First-principles data

We ran r²SCAN ΔSCF on r²SCAN+rVV10 geometries on a surface Hf atom (bonded to 6 O, and to Cl of the adsorbate; 1.5 Å below the adsorbate-free surface's top heavy atom; one of 2 alike) beside reacted SiMeCl3 (split into CH3Cl2Si (on Hf and O) and Cl (on Hf)) on hydroxylated monoclinic HfO2(-111), with 2.3 terminal OH and 2.3 bridging OH per nm² (coverage 0.76 per nm²) (remark: its lab check passed, but had no case like this; other products may be lower; less sure for a transition metal in a compound) and found that its core-level Hf 4f7/2 binding-energy shift (relative to the substrate's own line) is 0.09 eV, its initial-state part of the Hf 4f7/2 shift (relative to the substrate's own line) is 0.00 eV and its final-state (screening) part of the Hf 4f7/2 shift (relative to the substrate's own line) is 0.09 eV.